HSE06 run on monoclinic HfO2 [P21/c, #14], W–Zr defect pair (W_Hf–Zr_Hf), charge +1, spin 1/2, about C1 symmetry, nucleus: O with 1 W at 2.09 Å and 3 Hf at 2.19 to 2.31 Å, 2.09 Å from the atom with the most spin finished: isotropic ¹⁷O hyperfine coupling a = 0.27 MHz, axial ¹⁷O hyperfine coupling b (A∥ = a + 2b) = -5.74 MHz, quadrupole coupling eQVzz/h of ¹⁷O = -2.77 MHz, field-gradient asymmetry η = 0.20, net spin on the atom (in its Voronoi cell) = 0.041 electrons, net p spin on the atom (in its PAW sphere) = 0.014 electrons